* amorphous SiOₓ with x = 1.75 (modelled as Si40O70), one H2 molecule, at one cell's bottleneck, in a ring of 7 Si and 5 O atoms, centred 1.91 Å from the nearest atom of the undisturbed glass, closest contact H to O 2.19 Å, at the transition state: r2SCAN+rVV10 (remark: the glass is a bond-switching model) net molecular charge (Bader) 0.00 e, molecular bond length 0.738 angstrom, displacement of the most displaced atom of the amorphous host 0.45 angstrom, glass strain energy 0.19 eV
* a-AlN, one H2 molecule, transition state at the bottleneck of one cell, ring of 3 Al and 3 N atoms, centered 1.78 Å from the nearest atom of the unperturbed glass, shortest H–Al distance 1.76 Å: r2SCAN+rVV10 (remark: a learned potential made the glass; for the intact gas, which may also react with the glass) net molecular charge (Bader) -0.19 e, molecular bond length 0.752 angstrom, displacement of the most displaced atom of the amorphous host 0.23 angstrom, glass strain energy 0.68 eV
* a-SiO$_2$, one CO molecule, guest stationary in the most stable position of one cell, its centre 3.07 Å from the nearest atom of the empty glass, nearest guest–host pair C–O at 3.04 Å: r2SCAN+rVV10 (remark: a learned potential made the glass) net molecular charge (Bader) 0.00 e, molecular bond length 1.136 angstrom, displacement of the most displaced atom of the amorphous host 0.03 angstrom, glass strain energy 0.00 eV
* amorphous Si2N2O, one N2 molecule, at one cell's lowest site, centred 2.38 Å from the nearest atom of the undisturbed glass, closest contact N to O 2.51 Å, at rest: r2SCAN+rVV10 (remark: a learned potential made the glass; for the intact gas, which may also react with the glass) net molecular charge (Bader) -0.07 e, molecular bond length 1.114 angstrom, displacement of the most displaced atom of the amorphous host 0.19 angstrom, glass strain energy 0.22 eV
* porous organosilicate glass (SiCOH) with two methyl groups to three Si (modelled as Si27C18O45H54), one Cl2 molecule, at one cell's bottleneck, centred 3.03 Å from the nearest atom of the undisturbed glass, closest contact Cl to H 2.64 Å, at the transition state: r2SCAN+rVV10 (remark: the glass is a bond-switching model; for the intact gas, which may also react with the glass; a lower path may be missing) net molecular charge (Bader) -0.02 e, molecular bond length 1.989 angstrom, displacement of the most displaced atom of the amorphous host 0.14 angstrom, glass strain energy 0.01 eV
* amorphous carbon hydrogenated to 36 at.% H (model composition C$_{96}$H$_{54}$), one N2 molecule, transition structure at the limiting constriction of one cell, ring size 21 (all C), centered 1.34 Å from the closest atom of the pristine network, guest–host d$_{min}$ = 2.03 Å for N···H: r2SCAN+rVV10 (remark: the glass is a bond-switching model; for the intact gas, which may also react with the glass) net molecular charge (Bader) -0.07 e, molecular bond length 1.114 angstrom, displacement of the most displaced atom of the amorphous host 0.89 angstrom, glass strain energy 0.70 eV
* carbon-doped oxide (SiCOH) with one CH3 for every three Si (amorphous Si$_{30}$C$_{10}$O$_{55}$H$_{30}$ model), one HCl molecule, guest stationary in the most stable position of one cell, its centre 2.44 Å from the nearest atom of the empty glass, nearest guest–host pair H–O at 1.92 Å: r2SCAN+rVV10 (remark: the glass is a bond-switching model) net molecular charge (Bader) -0.01 e, molecular bond length 1.299 angstrom, displacement of the most displaced atom of the amorphous host 0.42 angstrom, glass strain energy 0.04 eV
* a-Si$_4$O$_5$N$_2$, one NH3 molecule, guest stationary in the most stable position of one cell, its centre 2.32 Å from the nearest atom of the empty glass, nearest guest–host pair N–Si at 2.01 Å: r2SCAN+rVV10 (remark: a learned potential made the glass) net molecular charge (Bader) 0.05 e, length of the molecule's longest bond 1.023 angstrom, displacement of the most displaced atom of the amorphous host 0.25 angstrom, glass strain energy 0.89 eV
* amorphous hydrogenated silicon carbonitride (a-SiCN:H) containing 21 at.% hydrogen (Si$_{46}$N$_{32}$C$_{26}$H$_{28}$ model), one triplet O2 molecule, guest stationary in the most stable position of one cell, its centre 2.54 Å from the nearest atom of the empty glass, nearest guest–host pair O–H at 2.47 Å: r2SCAN+rVV10 (remark: the glass is a bond-switching model; the search can miss sites where the gas takes an electron or reacts; for the intact gas, which may also react with the glass) net molecular charge (Bader) -0.03 e, ratio of the molecule's spin magnetic moment to its gas-phase value 0.99, molecular bond length 1.228 angstrom, displacement of the most displaced atom of the amorphous host 0.03 angstrom, glass strain energy 0.00 eV
* a-Si:H (10% H, H$_{12}$Si$_{108}$ cell), one H2 molecule, at rest in the lowest-energy site of one cell, centered 2.7 Å from the nearest atom of the pristine glass, shortest H–H contact 2.37 Å: r2SCAN+rVV10 (remark: a learned potential made the glass) net molecular charge (Bader) -0.02 e, molecular bond length 0.749 angstrom, displacement of the most displaced atom of the amorphous host 0.02 angstrom, glass strain energy 0.00 eV
* borophosphosilicate glass (BPSG) with 3 B and 2 P atoms per 14 Si atoms (Si$_{28}$B$_6$P$_4$O$_{75}$ cell), one CH4 molecule, transition state of the bottleneck hop in one glass model, through a ring of 4 Si, 1 B, 2 P and 7 O, centred 1.94 Å from the closest atom of the undistorted host, tightest contact 2.14 Å from guest H to host O: r2SCAN+rVV10 (remark: the glass is a bond-switching model) net molecular charge (Bader) 0.00 e, length of the molecule's longest bond 1.087 angstrom, displacement of the most displaced atom of the amorphous host 0.67 angstrom, glass strain energy 0.89 eV
* Si$_{22}$C$_{22}$O$_{33}$H$_{66}$ model of organosilicate glass (SiCOH) with a methyl-to-silicon ratio of 1, one CO2 molecule, guest stationary in the most stable position of one cell, its centre 2.37 Å from the nearest atom of the empty glass, nearest guest–host pair O–H at 2.54 Å: r2SCAN+rVV10 (remark: the glass is a bond-switching model) net molecular charge (Bader) -0.04 e, length of the molecule's longest bond 1.169 angstrom, displacement of the most displaced atom of the amorphous host 0.80 angstrom, glass strain energy 0.08 eV
* silicon oxycarbide (amorphous, 9 at% C, 0 at% H, model formula Si$_{42}$C$_{10}$O$_{64}$), one HCl molecule, guest stationary in the most stable position of one cell, its centre 3.16 Å from the nearest atom of the empty glass, nearest guest–host pair H–O at 1.96 Å: r2SCAN+rVV10 (remark: the glass is a bond-switching model; for the intact gas, which may also react with the glass) net molecular charge (Bader) -0.01 e, molecular bond length 1.292 angstrom, displacement of the most displaced atom of the amorphous host 0.03 angstrom, glass strain energy 0.02 eV
* fluorosilicate glass (SiOF) with 7 atomic percent fluorine (model composition Si$_{36}$F$_8$O$_{68}$), one N2 molecule, guest stationary in the most stable position of one cell, its centre 3.18 Å from the nearest atom of the empty glass, nearest guest–host pair N–O at 3.00 Å: r2SCAN+rVV10 (remark: the glass is a bond-switching model) net molecular charge (Bader) 0.00 e, molecular bond length 1.112 angstrom, displacement of the most displaced atom of the amorphous host 0.06 angstrom, glass strain energy 0.01 eV
* borosilicate glass with four B to 15 Si (modelled as Si30B8O72), one H2 molecule, at one cell's bottleneck, in a ring of 7 Si and 7 O atoms, centred 2.06 Å from the nearest atom of the undisturbed glass, closest contact H to O 2.16 Å, at the transition state: r2SCAN+rVV10 (remark: the glass is a bond-switching model) net molecular charge (Bader) 0.00 e, molecular bond length 0.741 angstrom, displacement of the most displaced atom of the amorphous host 0.51 angstrom, glass strain energy 0.20 eV
* hydrogenated amorphous silicon carbonitride (SiCN:H) with 39% H (modelled as Si36N22C28H54), one NO molecule, at one cell's bottleneck, in a ring of 12 Si, 5 C and 7 N atoms, centred 1.37 Å from the nearest atom of the undisturbed glass, closest contact O to H 2.02 Å, at the transition state: r2SCAN+rVV10 (remark: the glass is a bond-switching model; the search can miss sites where the gas takes an electron or reacts; the top is approximate, as no saddle converged) net molecular charge (Bader) -0.10 e, ratio of the molecule's spin magnetic moment to its gas-phase value 0.96, molecular bond length 1.170 angstrom, displacement of the most displaced atom of the amorphous host 1.12 angstrom, glass strain energy 0.66 eV